DFT results

When the [Ni(NH3)(H2O)5]³⁺ complex in water (octahedral, doublet) is calculated with B3LYP-D4/C-PCM with no outer waters, the Ni-NH3 coordination bond length is 1.881 Å, the shortest Ni–O_w bond distance is 1.916 Å and the greatest nickel–oxygen bond length to an aqua ligand is 2.033 Å.